Computed values

Q: What does DFT-r2SCAN give for V4Os (R-3m, rhombohedral)?
A: The density is 9.88 g cm⁻³, the energy relative to the most stable decomposition products is -15 meV atom⁻¹, the cohesion energy is 5.72 eV atom⁻¹ and the density of states at the Fermi level is 0.61 per eV per atom.

Q: What does r2SCAN+rVV10 give for Ta21Se4S5 (C2/m)?
A: The density is 13.35 g cm⁻³, the energy relative to the most stable decomposition products is 53 meV atom⁻¹, the cohesion energy is 7.25 eV atom⁻¹ and the density of states at the Fermi level is 0.53 per eV per atom.

Q: What does DFT-r2SCAN give for Ca2Ge3 (P2_1/m, monoclinic)?
A: The density is 4.09 g cm⁻³, the energy relative to the most stable decomposition products is 7 meV atom⁻¹, the cohesion energy is 3.79 eV atom⁻¹ and the density of states at the Fermi level is 0.21 per eV per atom.

Task: estimate the DFT-r2SCAN result for Ti5Re2O14 (P21/c).
Answer: density 6.24 g cm⁻³, cohesion energy 6.53 eV atom⁻¹ and density of states at the Fermi level 0.165 per eV per atom

Task: estimate the r2SCAN+rVV10 result for RuSbAs (Pmn21).
Answer: density 8.69 g cm⁻³, energy relative to the most stable decomposition products 22 meV atom⁻¹ and cohesion energy 4.54 eV atom⁻¹
Experimentally, RuSbAs (loellingite, Pnnm) has a density of 8.45 g/cm³ (298 K).

Task: estimate the DFT-r2SCAN result for CuTi15C6N10 (Im-3m, cubic) (no spin).
Answer: density 5.31 g cm⁻³, cohesion energy 6.67 eV atom⁻¹ and density of states at the Fermi level 0.419 per eV per atom

Task: estimate the DFT-r2SCAN result for Ti3Mo2Tc2 (R-3m, rhombohedral).
Answer: density 8.30 g cm⁻³, energy relative to the most stable decomposition products -29 meV atom⁻¹, cohesion energy 5.81 eV atom⁻¹ and density of states at the Fermi level 0.64 per eV per atom

Q: What does DFT-r2SCAN give for La2PdPb6 (Fm-3m, cubic)?
A: The density is 10.14 g cm⁻³, the cohesion energy is 3.62 eV atom⁻¹ and the density of states at the Fermi level is 0.635 per eV per atom.

Task: estimate the DFT-r2SCAN result for TlAlS2 (I-42d).
Answer: density 4.87 g cm⁻³, energy relative to the most stable decomposition products 56 meV atom⁻¹ and cohesion energy 3.89 eV atom⁻¹

Q: What does OFR2 give for Mn2NbGa (Fm-3m)?
A: The density is 8.61 g cm⁻³ and the density of states at the Fermi level is 0.76 per eV per atom.

Q: What does DFT-PBEsol give for L12 TiAl3?
A: The density is 3.47 g cm⁻³, the energy relative to the most stable decomposition products is 35 meV atom⁻¹ and the density of states at the Fermi level is 0.59 per eV per atom.
Measurements on TiAl3 (I4/mmm) find a density of 3.3 g/cm³.

Q: What does r2SCAN+rVV10 give for WO2F2 (P-1, triclinic)?
A: The density is 6.24 g cm⁻³ and the cohesion energy is 5.78 eV atom⁻¹.

Task: estimate the DFT-r2SCAN result for Cu2CdGeO4 (P2/c, monoclinic).
Answer: density 6.34 g cm⁻³, energy relative to the most stable decomposition products 44 meV atom⁻¹ and cohesion energy 4.19 eV atom⁻¹

Q: What does r2SCAN+rVV10 give for beta-Y2Si2O7 (C2/m)?
A: The density is 4.04 g cm⁻³, the energy relative to the most stable decomposition products is -23 meV atom⁻¹ and the cohesion energy is 7.03 eV atom⁻¹.
Experiment gives it a density of 4.05 g/cm³ (keiviite, monoclinic, thortveitite group).

Task: estimate the r2SCAN+rVV10 result for IrSbS3 (Pnma, orthorhombic).
Answer: density 6.92 g cm⁻³, energy relative to the most stable decomposition products 16 meV atom⁻¹ and cohesion energy 4.35 eV atom⁻¹

Task: estimate the DFT-r2SCAN result for ZnIn15O24 (R-3).
Answer: density 6.96 g cm⁻³, energy relative to the most stable decomposition products 37 meV atom⁻¹ and cohesion energy 4.42 eV atom⁻¹